Calculated properties

HISS run on interstitial H close to the interface of Al2O3 on the In-terminated (001) surface of InP, 0.7 Å into the amorphous Al2O3 from interface 2, the lower cation-terminated (001) face of InP against Al2O3, bonded to 1 O at charge +1, bonded to 1 In at charge -1 (remark: one site in one model; a metastable level in HSE06; the H stays a proton, with its electrons on the stack's own atoms; the same calculation in HSE06 missed its lab check) finished: Et − Ev (0/-1), InP = 1.21 eV
TASK run on P vacancy near the HfO2/In-terminated InP(001) interface, 2.0 Å into the InP from interface 2, the lower cation-terminated (001) face of InP against HfO2, at a site bonded to 4 In (remark: one site in one model; includes a wider rearrangement of the stack; the same calculation in HSE06 missed its lab check) finished: Et − Ev (+1/0), InP = 0.96 eV, Et − Ev (0/-1), InP = 1.15 eV